Formula; Case; Method; Remark; Core-electron binding energy shift ΔCEBE of Ga 2p from the Ga mean in the defect-free film [eV]
amorphous InGaZnO4; "Ga atom (with a share of the trapped electrons; neighbours O at 1.92, 1.96 and 1.97 Å; nearest metal Zn at 2.46 Å; 2.87 Å from the defect) at an O vacancy holding one H (charge -1; as H on metal; the missing O was bonded to 1 In, 2 Ga and 1 Zn; nearest metals Zn at 1.8 Å, Ga at 2.2 Å, Ga at 2.4 Å, In at 2.5 Å and Ga at 2.9 Å)"; HSE06 ΔSCF on r2SCAN geometries; "not checked against measurements; a learned potential made the glass; it may ionize in a larger cell; metals trap two of the electrons, and in HSE06 such forms are almost never as stable as charge +1; includes a lasting rearrangement of the glass; without the cell's charged background, about 0.2 eV higher per unit of positive charge"; -0.33